First-principles data

SrCuBiS3 (Cmcm) by M05-2X → calculated lowest direct bandgap 4.773 eV